orthorhombic GeTiCSn (Pmm2) was studied in PBE, where its density of states N(E) averaged over approximately EF ± 0.2 eV equals 0.592 states/eV per atom and its Fermi-surface average of vF equals 3.722 10⁵ m/s.
cubic TiSi3Ge4 (P-43m) was studied in GFN1-xTB (tight binding) (remark: doubtful: the gap is so narrow that the bands may be inverted), where its conduction-band effective mass equals 1.19 mₑ.